DFT results

non-crystalline SiC hydrogenated to 42 at.% H (cell formula Si₄₀C₄₄H₆₀), one triplet O2 molecule, static, min.-energy site, 1 cell, d(center–nearest atom) = 2.45 Å in pristine glass, min. contact d(O···H) = 2.41 Å / r²SCAN+rVV10 (remark: the glass is a bond-switching model; the search can miss sites where the gas takes an electron or reacts) / guest harm. vib. freq. (highest, glass fixed) 1600 cm^-1 / 2nd highest guest harmonic frequency in the frozen-host approximation 120 cm^-1 / 3rd largest harmonic wavenumber of the guest species with the host immobilized 110 cm^-1 / 4th highest harmonic frequency from the guest-only partial Hessian 80 cm^-1 / 5th highest harmonic frequency from the guest-only partial Hessian 60 cm^-1 / 6th highest harmonic frequency from the guest-only partial Hessian 40 cm^-1
α-cristobalite SiO2(101) with 2.4 OSiMe3 and 2.4 OH per nm², etch step (*O)Si(CH3)3 + HF(g) → *OH + SiF(CH3)3(g) (HF breaking the last Si-O back bond), 1.63 nm² cell / r²SCAN+rVV10 / O-H distance of the newly formed bond in the product 0.97 Å
anatase cell of 16 TiO₂ units in which strontium replaces 1 of the titanium atoms and 1 oxygen atom is missing, lowest-energy configuration found, zero stress, space group Pm, axes of the ideal anatase cell with a ≤ b / DFT-LDA (remark: not checked against measurements) / a-axis lattice constant 3.722 Å / lattice parameter b 3.751 Å / c 9.944 Å / volume per formula unit 34.71 Å3 / largest deviation of α, β or γ from 90° 0.3 deg
rutile TiO2 with 1 Dy for Ti and 1 Ta for Ti in 8 formula units, lowest arrangement found, stress-free, space group Cm, the ideal rutile cell's axes a ≤ b / DFT-LDA (remark: the same calculation in r2SCAN+rVV10 missed its lab check; the cell is polar, so this may be a frozen ferroelectric's response; its symmetry isn't settled; undoped rutile TiO2 comes out much too soft) / polar soft-mode frequency ω_SM along a 6 cm^-1 / b-axis soft-mode frequency 6 cm^-1 / soft-mode frequency along the c axis 91 cm^-1 / proportion of the ionic dielectric response along a arising from the soft phonon 0.12 / soft-mode dielectric strength normalised to the sum over all polar phonons (E ∥ b) 0.12 / relative contribution of the soft mode to the lattice dielectric constant along c 0.39
threefold-coordinated Si atom (O_3≡Si•) near the interface of SiO₂ on polar 4H-SiC faces, 4.6 Å into the amorphous SiO2 from interface 1, the Si face, (0001), of 4H-SiC against SiO2, total charge 0, reaction: Si• + HCl → Si-Cl + H / HISS (remark: one path at one site in one model; a higher saddle may be missing; not checked against measurements) / E_TS − E(DB⁰) − E(HCl, gas) 0.60 eV
ZrO₂ in the tetragonal P42/nmc structure with Cd replacing 6.25% of the cations, charge-balanced by vacancies on 3.12% of the O sites, relaxed lattice parameters and positions (zero stress), one Zr₃₀Cd₂O₆₂ SQS, no configurational averaging / r²SCAN+rVV10 / cell volume normalised by the number of cation sites 33.65 Å3
amorphous In-Ga-Zn oxide (In:Ga:Zn = 2:2:1), O atom (bonded to 3 Ga at 1.84 to 1.96 Å), defect-free, quenched sample 1 / r²SCAN with semicore states (remark: such values missed their lab check; a learned potential made the glass) / oxygen-17 quadrupolar coupling C_Q 5.17 MHz
gas-phase reaction SiH2I2 → SiH2I + I / optB88-vdW//PBE0-D3(BJ) (remark: not checked against measurements) / heat of reaction, ΔH, at 298 K 282.3 kJ mol⁻¹
antipolar Pbca polymorph of ZrO₂ containing 6.25% gadolinium in its cation sublattice and 3.12% fluorine in its anion sublattice, relaxed lattice parameters and positions (zero stress), one Zr₃₀Gd₂O₆₂F₂ SQS, no configurational averaging / DFT-LDA (remark: not checked against measurements) / relative energy (polar Pca2_1 phase = 0) -10.7 meV per formula unit
free-standing HfO₂ slab (parent phase: tetragonal P42/nmc, orientation: (110), cation layers: 6), Miller indices referred to a 3.6 × 3.6 × 5.2 Å cell, 3 H₂O adsorbed per 26 Å² surface cell on each side / HSE06 on r²SCAN+rVV10 geometries (remark: not checked against measurements; some molecules are loosely bound and turn easily; sensitive to the arrangement of H) / abs(E_vac(top face) − E_vac(bottom face)) 0.01 eV
polar Pca2₁ Hf₀.₅Zr₀.₅O₂ containing In on 12.5% of cation sites together with compensating O-site vacancies on 3.12% of O sites, relaxed lattice parameters and positions (zero stress), one Hf₁₄Zr₁₄In₄O₆₂ SQS, no configurational averaging / r2SCAN meta-GGA (remark: not checked against measurements) / calculated electronic band gap (counting any defect levels) 3.69 eV
wurtzite AlN [P63mc], Cl on N's site, in its lowest form at each charge / DD-r²SCAN (remark: not checked against measurements) / ε(2+/1+) − E_v 5.22 eV / pressure dependence of the (+2/+1) level above E_V, d(E_T − E_V)/dP 13 meV/GPa / pressure coefficient of E_C − ε(+2/+1) 31 meV/GPa
H-terminated Si(110) except at the reaction site, reaction SiHCl3(g) → SiHCl2* + Cl* (dissociative adsorption) at two bonded surface atoms (bare Si and bare Si), A = 1.25 nm² per surface cell / transition-state theory on r²SCAN+rVV10 (remark: this method missed its lab check on barriers) / log10 of the number of barrier crossings per second per free site from the gas at 1 Torr, 400 °C 1.7 / log10 of the number of barrier crossings per second per free site from the gas at 1 Torr, 600 °C 1.6 / log10 of the number of barrier crossings per second per free site from the gas at 1 Torr, 800 °C 1.6 / log10 of the number of barrier crossings per second per free site from the gas at 1 Torr, 1000 °C 1.6 / base-10 logarithm of the rate constant (s⁻¹) at 400 °C, with the adsorbed state as the initial state 10.3 / base-10 logarithm of the rate constant (s⁻¹) at 600 °C, with the adsorbed state as the initial state 10.7
a-InGaZnO (In:Ga:Zn = 3:1:1), In atom (bonded to 5 O; to 6 O without the defect; 2.33 Å from the defect) at an O vacancy (charge +2; the missing O was bonded to 3 In; nearest metals In at 2.1 Å, In at 2.2 Å, In at 2.3 Å, In at 3.2 Å and In at 3.3 Å) / r2SCAN meta-GGA (remark: not checked against measurements; a learned potential made the glass; without the cell's charged background, about 0.2 eV higher per unit of positive charge; with the core hole its sign may differ) / In 1s binding energy shift without final-state effects, relative to the In average in the defect-free film 0.45 eV / defect-induced initial-state shift in the In 1s binding energy of the same atom 0.57 eV
amorphous Si₃N₄ surface with 4.3 NH₂ nm⁻² and 4.3 NH nm⁻², reaction [C2H3O2]* + HfCp2Me2 → Me* + [C2H3O2]Hf(C5H5)2Me (HfCp2Me2 = bis(cyclopentadienyl)dimethylhafnium) at a full inhibitor layer of acetic acid (bound by AcOH + NH2* → C2H3O2* + NH3; 4.3 per nm²), less one molecule per cell,, 1.16 nm² supercell, gas pressure 10 Pa / transition-state theory on rev-vdW-DF2//r²SCAN+rVV10 (remark: not checked against measurements; its edge-sharing tetrahedra may be unusually reactive; one patch of a glass that a learned potential made; the slab has a lower form; with estimated vibrations) / log10[k(250 °C)/s⁻¹] for the adsorbed precursor state reacting -9.4
Ta((CH3)3CN)(NH) adsorbed on N-terminated ε-TaN(10-11) / rev-vdW-DF2 / q_Bader(ads) -0.48 e / adsorption-induced work function change at a coverage of one adsorbate per 1.12 nm² -0.71 eV / top harmonic vibrational frequency of the adsorbed species 3418 cm^-1
unsupported 6-cation-layer (110) slab cleaved from ferroelectric o-Hf₀.₅Zr₀.₅O₂ (Pca21), [001] polar axis, Hf and Zr on alternating atomic planes, pristine surfaces / r²SCAN+rVV10 (remark: not checked against measurements) / cation layer 1 effective coordination number (layers numbered from the surface, mean of top and bottom) 5.3 / cation layer 2 effective coordination number (layers numbered from the surface, mean of top and bottom) 6.6 / cation layer 3 effective coordination number (layers numbered from the surface, mean of top and bottom) 6.85
ZnGaInO₄ [#10], zinc-on-indium antisite defect, Ga and Zn ordered in rows, charge +1, spin 1, on the In site with 6 O at a mean 2.19 Å, about Cs symmetry / r²SCAN on HSE06 geometries / total gallium spin population -0.01 electrons / total indium spin population -0.02 electrons / total oxygen spin population 1.78 electrons / total zinc spin population 0.25 electrons
Ca and Ta co-doped wurtzite AlN (4.17% and 2.08% of cation sites, respectively), stress-free, single Al₄₅Ca₂TaN₄₈ special quasirandom structure, collective polarization reversal through the hexagonal-BN-like intermediate / HSE06 on r²SCAN+rVV10 geometries (remark: not checked against measurements) / barrier height for polarization switching 202.5 meV per formula unit
gaseous Si(SiMe3)Cl3, name: trichloro(trimethylsilyl)silane / ωB97M-V//ωB97X-D3(BJ) / Si-centred 3p character of the orbital holding the additional electron in the structurally relaxed anion 40 % / Cl-centred 3p character of the orbital holding the additional electron in the structurally relaxed anion 32 % / Si-centred 3s character of the orbital holding the additional electron in the structurally relaxed anion 20 % / excess-electron orbital RMS radius (optimised anion) 2.1 Å
diamond (C), substitutional copper, uncharged, 3 unpaired e⁻ / PBEsol (partly with r²SCAN force constants) + T-matrix and Boltzmann transport (remark: the same calculation in r2SCAN missed its lab check; leaves out scattering by the defect's spin or reorientation; from a small supercell, whose images affect the defect strongly) / lattice thermal conductivity (LTC) with 1 × 10^17 defects/cm^3 at T = 300 K 2290 W/mK / κ_ph (T = 300 K, n_def = 1 × 10¹⁸ cm⁻³) 2150 W/mK / lattice thermal conductivity (LTC) with 1 × 10^19 defects/cm^3 at T = 300 K 1560 W/mK / κ_ph (T = 300 K, N_def = 1 × 10²⁰ cm⁻³) 594 W/mK
Ru(10-10) with one top-layer Ru atom replaced by Cu / rev-vdW-DF2 / signed vertical distance of Cu above the clean slab's top atoms 0.02 Å / displacement Δr of Cu from its nominal lattice site 0.02 Å / nearest-neighbor Cu–Ru distance 2.62 Å / partial charge on Cu from Bader analysis 0.02 e / largest host-lattice atomic displacement u_max 0.04 Å
Ta/N co-doped o-Hf₀.₅Zr₀.₅O₂ (nonpolar Pbcn, Ta on 6.25% of cation sites, N on 3.12% of anion sites), relaxed lattice parameters and positions (zero stress), one Hf₁₅Zr₁₅Ta₂O₆₂N₂ SQS, no configurational averaging / r²SCAN+rVV10 / average Bader charge of Ta 2.92 e / average Bader charge of Hf 2.73 e / average Bader charge of Zr 2.70 e / average Bader charge of O -1.36 e / average Bader charge of N -1.62 e
L12 Al3Lu(111) roughened by a half-monolayer strip of its own atoms between two straight steps, steps spaced roughly 15.3 Å apart, supercell area A = 180 Å² / PBEsol + Boltzmann transport (remark: the same calculation in r2SCAN missed its lab check on pure metals) / complement of the specularity parameter, 1 - p (0 for specular scattering) 0.645 / thickness-normalized surface resistivity contribution, Δρ·t per surface, thick film, current-direction average 13.67 μΩ cm nm / excess resistivity–thickness product per surface in the thick-film limit, with current along the [10-1] step edges 11.42 μΩ cm nm / per-surface coefficient of the 1/thickness term in thick-film resistivity along [1-21], across the steps 15.81 μΩ cm nm